With PBEsol, we obtain for Zr3Ti5PN7 in C222 (intermediate pair configuration) a density of states within about 0.4 eV of the Fermi energy of 0.450 states/eV per atom.
With PBEsol, we obtain for a neutral strontium-on-aluminum antisite defect (site 1 of 3) in Sr2Zn3InAl4 in P-4m2 (simulation box of 30 atoms) a density of states within about 0.4 eV of the Fermi energy of 0.368 states/eV per atom.
Calculations on a neutral vacant nickel site (site 2 of 3) in Ca2Ni4ZnP3 in P-4m2 (simulation box of 30 atoms) with HSE06 yield a density of states within about 0.4 eV of the Fermi energy of 0.338 states/eV per atom.
Calculations on Sr substituting for Y in YMnNi4 in F-43m (1 in 4) with r²SCAN+rVV10 yield a density of states within about 0.4 eV of the Fermi energy of 0.722 states/eV per atom, a DOS spin polarization near EF of -54.08 %, a net spin magnetic moment per cell of 23.41 μ_B and a largest atomic spin magnetic moment of 4.227 μ_B.
Calculations on a neutral vacant germanium site (next to 5 Ge, 3 Mo and 2 W) in WMoGe4 in Cmmm (simulation box of 36 atoms) with PBEsol yield a density of states within about 0.4 eV of the Fermi energy of 0.355 states/eV per atom.
Calculations on ZrRu17 in P-6m2 (far pair) with PBEsol yield a density of states within about 0.4 eV of the Fermi energy of 0.883 states/eV per atom.
Calculations on Y8P3S4 in C2/m with LDA yield a density of states within about 0.4 eV of the Fermi energy of 0.374 states/eV per atom.
Calculations on cadmium on the copper site in La2AuCu2 in P4/mbm (1/12 substitution) with r²SCAN+rVV10 yield a density of states within about 0.4 eV of the Fermi energy of 0.774 states/eV per atom.
Calculations on a neutral iridium-on-cobalt antisite defect (site 1 of 3) in Mo2Ir3Co3 in Pm (simulation box of 32 atoms) with r2SCAN yield a density of states within about 0.4 eV of the Fermi energy of 0.584 states/eV per atom, a DOS spin polarization near EF of 8.94 %, a net spin magnetic moment per cell of 13.19 μ_B and a largest atomic spin magnetic moment of 1.478 μ_B.
Calculations on copper on the ruthenium site in RuB2 in Pmmn (1/8 substitution) with r2SCAN yield a density of states within about 0.4 eV of the Fermi energy of 0.266 states/eV per atom.
With PBEsol, we obtain for copper on the aluminum site in 211 MAX phase V2AlC (Cu doping level: 25%) a density of states within about 0.4 eV of the Fermi energy of 0.566 states/eV per atom.
With LDA, we obtain for a neutral silicon-on-copper antisite defect in ZrTiCu2Si4 in P4mm (simulation box of 32 atoms) a density of states within about 0.4 eV of the Fermi energy of 0.262 states/eV per atom.